First-principles data

- gaseous C3F6⁻, doublet, anion of: hexafluoropropene: ωB97X-D3(BJ) lowest Hirshfeld spin population on one C atom 0.05, highest Hirshfeld spin population on one C atom 0.50
- gaseous c-C4F7, name: heptafluorocyclobutyl radical: ωB97X-D3(BJ) lowest Hirshfeld spin population on one C atom 0.02, highest Hirshfeld spin population on one C atom 0.59
- gaseous C5F12⁻, doublet, much stretched, anion of: perfluoropentane: ωB97X-D3(BJ) lowest Hirshfeld spin population on one C atom 0.00, highest Hirshfeld spin population on one C atom 0.45
- gaseous c-C3F6⁺, doublet, rearranged, cation of: hexafluorocyclopropane: ωB97X-D3(BJ) lowest Hirshfeld spin population on one C atom 0.06, highest Hirshfeld spin population on one C atom 0.30